Computed values

Task: estimate the r2SCAN+rVV10 and r2SCAN result for Ca4GeSe5 in I4 (remark: signs depend on the cell's orientation).
Answer: piezoelectric constant e14 0.16 C/m², piezoelectric constant e15 -0.47 C/m², piezoelectric constant e31 -0.21 C/m² and piezoelectric constant e33 -0.19 C/m²